DFT results

| Formula | System | Method | Remark | Thermodynamic transition level ε(0/-1) relative to the valence band maximum of amorphous Si3N4 [eV] | CTL (0/-1) depth below the a-Si3N4 CBM [eV] | Thermodynamic transition level ε(0/-1) relative to the valence band maximum of amorphous SiO2 [eV] | CTL (0/-1) depth below the a-SiO2 CBM [eV] |
|---|---|---|---|---|---|---|---|
| Si dangling bond (backed by two N and one O) near the interface of SiO2 on Si3N4 | d_int = 0.7 Å (in a-Si3N4, from interface #2) | hybrid DFT (HSE06) | one site in one model; this method missed its lab check | 2.37 | 2.07 | 4.70 | 2.77 |